DFT results

| formula | symmetry | system | functional | result |
|---|---|---|---|---|
| In4Al2N5As | No. 156 | - | rev-vdW-DF2 | average DOS within approximately ±0.4 eV of the Fermi level 0.059 states/eV per atom |
| Pd4Au | Fmmm | - | BEEF-vdW | average DOS within approximately ±0.4 eV of the Fermi level 1.546 states/eV per atom |
| Rb2HgSe2 | No. 139 | - | PET-OMat-S (machine-learned potential) | formation energy -0.87 eV atom⁻¹ |
| VTaCB | P-6m2 | on the lattice of VTaCN | r2SCAN | basal-plane ρλ 19.42 10⁻¹⁶ Ω m²; ρ0 × λ (∥ c) 9.846 10⁻¹⁶ Ω m² |
| CaCuBN | No. 129 | - | PBEsol | average DOS within approximately ±0.2 eV of the Fermi level 0.263 states/eV per atom; G_Hill 71.22 GPa; modulus of elasticity (Hill average) 178.9 GPa; elastic tensor component C11 190.7 GPa; elastic tensor component C12 94.90 GPa; elastic tensor component C13 68.93 GPa |
| Cs3RbNa4Se2Te2 | No. 107 | - | PBEsol | bulk modulus 18 GPa |
| KTlPb2Br6 | No. 146 | - | HSE06 | softest optical mode frequency at q = 0 (negative if unstable) 32.35 cm^-1 |
| Hf2ZrS6 | Cm | +1% uniaxial strain along [100] | PBEsol | softest optical mode frequency at q = 0 (negative if unstable) 58.23 cm^-1 |